Calculated properties

| Crystal | System | Functional | Remark | ZPE correction to the forward barrier (H) [eV] | Forward-barrier shift from zero-point motion with deuterium [eV] | ZPE correction to the reverse activation energy (H) [eV] | ZPE correction to the reverse activation energy (D) [eV] | ZPE(final state) − ZPE(initial state), H isotope [eV] | ZPE(final state) − ZPE(initial state), D isotope [eV] |
|---|---|---|---|---|---|---|---|---|---|
| O-vacancy defect near the interface of an amorphous Al2O3 film on amorphous InGaZn4O7 | 1.9 Å into the amorphous Al2O3 from interface 1, total charge 0, reaction: the O vacancy + H2 → 2 H on its cations | r²SCAN | one path at one site in one model; only H's modes are counted; not checked against measurements | -0.177 | -0.126 | -0.173 | -0.123 | -0.004 | -0.003 |
| O-vacancy defect near the interface of an amorphous HfO2 film on amorphous InGaZn4O7 | 1.8 Å into the amorphous HfO2 from interface 2, total charge 0, reaction: the O vacancy + H2 → 2 H on its cations | r²SCAN | one path at one site in one model; only H's modes are counted; not checked against measurements | -0.162 | -0.114 | -0.131 | -0.092 | -0.031 | -0.022 |
| an O vacancy near the interface of amorphous HfO2 on amorphous SiO2 | 5.4 Å into the amorphous SiO2 from interface 1, total charge +1, reaction: Si-H-Si → Si-Si + H on a nearby anion | r²SCAN | one path at one site in one model; only H's modes are counted; not checked against measurements | -0.090 | -0.063 | -0.129 | -0.091 | 0.039 | 0.028 |
| O vacancy near an interface of the HfO2/SiO2/Si(001) stack | 1.1 Å into the amorphous HfO2 from interface 2, the first interface of SiO2 with HfO2, total charge +1, reaction: H in the O vacancy → the vacancy + H on a nearby anion | r²SCAN | one path at one site in one model; the products have a lower arrangement; only H's modes are counted, with one too many at the saddle; not checked against measurements | 0.050 | 0.036 | -0.080 | -0.057 | 0.131 | 0.092 |
| O-vacancy defect near the interface of an amorphous Al2O3 film on amorphous InGaZnO4 | 5.1 Å into the amorphous Al2O3 from interface 1, total charge +1, reaction: H in the O vacancy → the vacancy + H on a nearby anion | r²SCAN | one path at one site in one model; only H's modes are counted; not checked against measurements | -0.066 | -0.047 | -0.150 | -0.106 | 0.084 | 0.060 |
| regular Si–Si bond near the Si(001)/Si4O5N2 interface | 1.0 Å into the Si from interface 1, total charge 0, reaction: Si-Si + HF → Si-F + H-Si | r²SCAN | one path at one site in one model; only H's modes are counted; not checked against measurements | -0.150 | -0.106 | -0.071 | -0.050 | -0.079 | -0.056 |
| a Si dangling bond (backed by three Si) near the interface of Si2N2O on Si(001) | 1.0 Å into the Si from interface 2, total charge +1, reaction: Si-H + H on an anion → bare Si + H2 | r²SCAN | one path at one site in one model; the H2 is bound to the site; only H's modes are counted; the same calculation in HSE06 missed its lab check | -0.135 | -0.096 | -0.028 | -0.020 | -0.107 | -0.076 |
| nitrogen dangling bond backed by two silicon atoms in the vicinity of the interface between a nitrided SiO2 film and (001)-oriented silicon | 1.9 Å into the amorphous SiO2 from interface 2, total charge -1, reaction: N-H → bare N + H in a nearby bond | r²SCAN | one path at one site in one model; the products have a lower arrangement; only H's modes are counted; not checked against measurements | -0.176 | -0.125 | -0.040 | -0.028 | -0.136 | -0.096 |
| regular O atom near the interface of amorphous SiO2 on β-Ga2O3(-201) | 3.1 Å into the amorphous SiO2 from interface 2, total charge +1, reaction: O-H → H on another O, sought towards the channel's middle | r²SCAN | one path at one site in one model; only H's modes are counted; not checked against measurements | -0.112 | -0.079 | -0.132 | -0.094 | 0.020 | 0.014 |
| O vacancy in the interfacial region of orthorhombic Hf0.5Zr0.5O2(100) on amorphous SiO2 | 1.8 Å into the amorphous SiO2 from interface 1, total charge 0, reaction: Si-Si + H2O → Si-OH + H-Si | r²SCAN | one path at one site in one model; the bonds that change differ from those named; only H's modes are counted; not checked against measurements | -0.142 | -0.101 | -0.076 | -0.054 | -0.066 | -0.047 |
| a C dangling bond (backed by three Si) near the interface of SiO2 on 4H-SiC(11-20) | 0.8 Å into the 4H-SiC from interface 1, total charge 0, reaction: C• + H2 → C-H + H | r²SCAN | one path at one site in one model; only H's modes are counted; the same calculation in HSE06 missed its lab check | -0.116 | -0.082 | -0.066 | -0.047 | -0.051 | -0.036 |
| O-vacancy defect near the interface of an amorphous HfO2 film on amorphous In3GaZn2O8 | 0.5 Å into the amorphous In3GaZn2O8 from interface 1, total charge +2, reaction: H in the O vacancy + H on a nearby anion → the vacancy + H2 | r²SCAN | one path at one site in one model; the reactants have a lower arrangement; only H's modes are counted, with one too many at the saddle; not checked against measurements | -0.115 | -0.081 | -0.021 | -0.015 | -0.094 | -0.067 |
| O-vacancy defect near the interface of an amorphous HfO2 film on amorphous InGaZnO4 | 1.5 Å into the amorphous HfO2 from interface 2, total charge +1, reaction: H in the O vacancy → the vacancy + H on a nearby anion | r²SCAN | one path at one site in one model; only H's modes are counted; not checked against measurements | -0.078 | -0.056 | -0.183 | -0.130 | 0.105 | 0.074 |
| O-vacancy defect near the interface of an amorphous Al2O3 film on amorphous In3GaZn2O8 | 2.4 Å into the amorphous In3GaZn2O8 from interface 2, total charge +2, reaction: H in the O vacancy + H on a nearby anion → the vacancy + H2 | r²SCAN | one path at one site in one model; only H's modes are counted; not checked against measurements | -0.133 | -0.094 | -0.035 | -0.025 | -0.098 | -0.069 |
| an N dangling bond (backed by two Ga and one Al) near the interface of Si3N4 on the polar faces of Al0.25Ga0.75N | 1.0 Å into the Al0.25Ga0.75N from interface 2, the N face, (000-1), of Al0.25Ga0.75N against Si3N4, total charge 0, reaction: N• + H2 → N-H + H | r²SCAN | one path at one site in one model; the bonds that change differ from those named; the released atom ends up bonded, not free; an end point may not be fully relaxed; more than one step, with one saddle converged; the path dips below its start; the path dips below its end; only H's modes are counted; not checked against measurements | -0.001 | -0.001 | -0.065 | -0.046 | 0.064 | 0.046 |
| V_O near the interface of Al2O3 with cation-terminated In0.5Ga0.5As(001) | 0.1 Å into the In0.5Ga0.5As from interface 1, the upper cation-terminated (001) face of In0.5Ga0.5As against Al2O3, total charge +1, reaction: H in the O vacancy → the vacancy + H on a nearby anion | r²SCAN | one path at one site in one model; only H's modes are counted; not checked against measurements | -0.068 | -0.048 | -0.190 | -0.134 | 0.122 | 0.086 |
| O-vacancy defect near the interface of an amorphous HfO2 film on amorphous InGa3Zn2O8 | 0.7 Å into the amorphous InGa3Zn2O8 from interface 1, total charge +1, reaction: H in the O vacancy → the vacancy + H on a nearby anion | r²SCAN | one path at one site in one model; only H's modes are counted; not checked against measurements | -0.078 | -0.055 | -0.179 | -0.127 | 0.101 | 0.071 |
| non-defective Si–O linkage near the a-SiO2/a-InGaZnO4 heterointerface (model 2) | 0.8 Å into the amorphous SiO2 from interface 2, total charge 0, reaction: Si-O + H2O → Si-OH + H-O | r²SCAN | one path at one site in one model; an end point may not be fully relaxed; more than one step, with one saddle converged; the path dips below its end; only H's modes are counted, with one too many at the saddle; not checked against measurements | -0.013 | -0.009 | 0.010 | 0.007 | -0.023 | -0.017 |
| an In dangling bond (backed by two P and one O) near the interface of Al2O3 on In-terminated InP(001) | 0.5 Å into the InP from interface 1, the upper cation-terminated (001) face of InP against Al2O3, total charge 0, reaction: In• + H2 → In-H + H | r²SCAN | one path at one site in one model; the released atom ends up bonded, not free; only H's modes are counted; not checked against measurements | -0.071 | -0.050 | -0.120 | -0.085 | 0.049 | 0.035 |
| an O vacancy near the interface of amorphous Al2O3 on bixbyite In2O3(001) | 0.1 Å into the bixbyite In2O3 from interface 2, total charge +1, reaction: H in the O vacancy → the vacancy + H on a nearby anion | r²SCAN | one path at one site in one model; may include a change elsewhere in the stack; only H's modes are counted; not checked against measurements | -0.057 | -0.040 | -0.203 | -0.144 | 0.146 | 0.104 |
| Si dangling bond back-bonded to three O atoms near the interface of SiO2 on Si0.75Ge0.25(001) strained to Si | 3.6 Å into the amorphous SiO2 from interface 2, total charge 0, reaction: Si• + HCl → Si-Cl + H | r²SCAN | one path at one site in one model; the released atom ends up bonded, not free; an end point may not be fully relaxed; more than one step, with one saddle converged; the path dips below its start; only H's modes are counted, with one too many at the saddle; not checked against measurements | 0.058 | 0.041 | -0.052 | -0.037 | 0.109 | 0.077 |
| Ge dangling bond back-bonded to three Ge atoms near the GeO2/Ge(001) interface | 1.5 Å into the Ge from interface 2, total charge 0, reaction: Ge-H → bare Ge + H in a nearby bond | r²SCAN | one path at one site in one model; may include a change elsewhere in the stack; more than one step, with one saddle converged; the products have a lower arrangement; only H's modes are counted, with one too many at the saddle; not checked against measurements | -0.033 | -0.024 | 0.010 | 0.007 | -0.043 | -0.030 |
| Si dangling orbital (•Si≡Ge2O) in the near-interface region of HfO2/SiO2 on (001)-oriented Si0.75Ge0.25 strained to the Si lattice | 0.4 Å into the Si0.75Ge0.25 from interface 4, the lower (001) face of Si0.75Ge0.25 against SiO2, total charge +1, reaction: Si-H + H on an anion → bare Si + H2 | r²SCAN | one path at one site in one model; the reactants have a lower arrangement; only H's modes are counted; the same calculation in HSE06 missed its lab check | -0.200 | -0.141 | -0.051 | -0.036 | -0.148 | -0.105 |
| regular Hf-O bond near the interface of HfO2 on Si(001) | 1.7 Å into the amorphous HfO2 from interface 1, the upper (001) face of Si against HfO2, total charge 0, reaction: among the atoms of Hf-O + H2, a step that breaks Si-O and H-H and forms Si-H, O-Hf and O-H | r²SCAN | one path at one site in one model; a more direct path may be much lower; an end point may not be fully relaxed; more than one step, with one saddle converged; the path dips below its start; only H's modes are counted, with one too many at the saddle; not checked against measurements | 0.109 | 0.077 | -0.013 | -0.009 | 0.121 | 0.086 |